{"compound": "CdMg5SSe5", "space_group": "P3m1", "method": "GGA-PBEsol", "energy of formation [eV/atom]": -1.13}
{"compound": "Bi4Sb2Se3", "space_group": "P-3m1", "method": "r2SCAN+D3(BJ)", "volume [Å³/atom]": 30.1}
{"compound": "MgCrRh4Ga2", "space_group": "P4/mmm", "method": "HISS", "calculated band gap [eV]": 0.00}
{"compound": "Cs3TlF4", "space_group": "R3m", "method": "SevenNet-l3i5 (machine-learned potential)", "remark": "without LO-TO splitting", "top optical phonon [cm-1]": 203}
{"compound": "MgTl2CdF6", "space_group": "P4/mmm", "system": "P = 3 GPa", "method": "GAM", "volume [Å³/atom]": 15.8}
{"compound": "Hf2Ir3Ni4", "space_group": "C2/m", "system": "same cell size and shape as Hf2Co3Ni4", "method": "GGA-PBEsol", "mean distance to the nearest neighbour [Å]": 2.364, "mean distance from the Ir site to its 8 nearest neighbours [Å]": 2.405}
{"compound": "Y2TiAu6", "space_group": "P6/mmm", "method": "r²SCAN", "remark": "doubtful: it includes the strain energy of another functional's geometry", "energy of formation [eV/atom]": -0.57}
{"compound": "wurtzite magnesium telluride", "system": "-4.5% uniaxial strain parallel to [11-20]", "method": "r²SCAN", "hole mass (harmonic mean over directions) [m_e]": 0.533, "energy relative to the unstrained cell [meV/atom]": 8.777, "uniaxial stress, positive in tension [GPa]": -1.888}